First-principles data

L10 AuCu (P4/mmm) by r²SCAN (remark: doubtful) => mean magnitude of the group velocity on the Fermi surface 9.913 10⁵ m/s